r²SCAN+rVV10 run on tetragonal InOCl in P4/nmm, No. 129 finished: D_calc = 4.02 g cm⁻³, crystal binding energy relative to isolated atoms = 3.84 eV/atom; vs experimental value: InOCl (Pmmn): density 4.64 g/cm³
r2SCAN meta-GGA run on cubic YCuPb in F4̄3m, No. 216, (100)-oriented surface finished: ΔE_ads of undissociated CH₄ at the r²SCAN level = -0.15 eV